First-principles data

pyrite-type MgTe2 | HSE06 | theoretical minimum direct band gap 1.91 eV | theoretical density 5.28 g/cc | energy relative to competing phases -21 meV/atom
Ag3Pb2Cl7 [Cmc21] | HSE06 | theoretical minimum direct band gap 3.68 eV
SrTi5O11 [Pnma] | HSE06 | theoretical minimum direct band gap 4.37 eV | theoretical SOC-corrected band gap 4.09 eV
CuGaSiSe4 [I-4] | HSE06 | theoretical minimum direct band gap 2.64 eV
Ag2HgGeSeS3 [Pc] | HSE06 | theoretical minimum direct band gap 1.41 eV
Sr3AlSb3 [Cmce] | HSE06 | theoretical minimum direct band gap 1.03 eV; vs experiment: band gap = 0.7 eV
BaAlBO4 [P21/c] | HSE06 | theoretical minimum direct band gap 5.56 eV
MgTiN2 [R-3m] | HSEsol | theoretical minimum direct band gap 2.58 eV | theoretical density 4.37 g/cc | energy relative to competing phases -130 meV/atom